When Ca4MgAu [F-43m] is calculated with r2SCAN, the centroid of the Ca-projected phonon DOS is 131 cm^-1, the centroid of the Mg-projected phonon DOS is 151 cm^-1 and the centroid of the Au-projected phonon DOS is 55 cm^-1.
We ran r²SCAN+U on CuCo(PO4)2 [P21/m] and found that its arithmetic mean of the phonon frequencies is 487 cm^-1, its Debye temperature from the first moment of the phonon density of states is 934 K, its largest phonon band gap is 195 cm^-1, its zero-point energy correction is 90.6 meV/atom and its heat capacity per unit mass at constant volume and 298 K is 0.625 J g⁻¹ K⁻¹.
We ran r²SCAN+rVV10 on Dy(OH)2Cl [P21/m] and found that its centroid of the Dy-projected phonon DOS is 131 cm^-1, its centroid of the O-projected phonon DOS is 437 cm^-1, its centroid of the H-projected phonon DOS is 1640 cm^-1 and its centroid of the Cl-projected phonon DOS is 168 cm^-1.
When Sn3GeTe4 [R3m] is calculated with r²SCAN+rVV10, the centroid of the Sn-projected phonon DOS is 78 cm^-1, the centroid of the Ge-projected phonon DOS is 106 cm^-1 and the centroid of the Te-projected phonon DOS is 86 cm^-1.
When BaNd2PtO5 [P4/mbm] is calculated with r2SCAN, the centroid of the Ba-projected phonon DOS is 87 cm^-1, the centroid of the Nd-projected phonon DOS is 146 cm^-1, the centroid of the Pt-projected phonon DOS is 155 cm^-1 and the centroid of the O-projected phonon DOS is 376 cm^-1.
When Cs3(HSeO4)(SeO4) [P21/m] is calculated with r2SCAN, the centroid of the Cs-projected phonon DOS is 60 cm^-1, the centroid of the H-projected phonon DOS is 1535 cm^-1, the centroid of the Se-projected phonon DOS is 319 cm^-1 and the centroid of the O-projected phonon DOS is 416 cm^-1.
When Mg2Ti3O8 [C2/m] is calculated with r2SCAN, the centroid of the Mg-projected phonon DOS is 262 cm^-1, the centroid of the Ti-projected phonon DOS is 303 cm^-1 and the centroid of the O-projected phonon DOS is 452 cm^-1.
We ran r²SCAN+U on TiTa2O6 [P42/mnm] and found that its centroid of the Ti-projected phonon DOS is 248 cm^-1, its centroid of the Ta-projected phonon DOS is 163 cm^-1 and its centroid of the O-projected phonon DOS is 435 cm^-1.
We ran r²SCAN+rVV10 on AsTe [Fm-3m] and found that its centroid of the As-projected phonon DOS is 103 cm^-1 and its centroid of the Te-projected phonon DOS is 89 cm^-1.
We ran r2SCAN on CaCu5-type YCu5 and found that its centroid of the Y-projected phonon DOS is 124 cm^-1 and its centroid of the Cu-projected phonon DOS is 162 cm^-1.
When RbAg(NO3)2 [P21/c] is calculated with r2SCAN, the centroid of the Rb-projected phonon DOS is 79 cm^-1, the centroid of the Ag-projected phonon DOS is 73 cm^-1, the centroid of the N-projected phonon DOS is 923 cm^-1 and the centroid of the O-projected phonon DOS is 458 cm^-1.
We ran r2SCAN on SnSbO4 [Cmmm] and found that its centroid of the Sn-projected phonon DOS is 197 cm^-1, its centroid of the Sb-projected phonon DOS is 185 cm^-1 and its centroid of the O-projected phonon DOS is 408 cm^-1.
When cubic Laves phase SrRh2 is calculated with r2SCAN, the centroid of the Sr-projected phonon DOS is 128 cm^-1 and the centroid of the Rh-projected phonon DOS is 118 cm^-1.
When SnO2Se2Cl8 [C2/c] is calculated with r²SCAN+rVV10, the centroid of the Sn-projected phonon DOS is 162 cm^-1, the centroid of the O-projected phonon DOS is 439 cm^-1, the centroid of the Se-projected phonon DOS is 205 cm^-1 and the centroid of the Cl-projected phonon DOS is 165 cm^-1.
When B4TeO8 [C2/c] is calculated with r2SCAN, the centroid of the B-projected phonon DOS is 840 cm^-1, the centroid of the Te-projected phonon DOS is 166 cm^-1 and the centroid of the O-projected phonon DOS is 592 cm^-1.
When MnP2S6 [C2] is calculated with r²SCAN+rVV10, the centroid of the Mn-projected phonon DOS is 220 cm^-1, the centroid of the P-projected phonon DOS is 408 cm^-1 and the centroid of the S-projected phonon DOS is 246 cm^-1.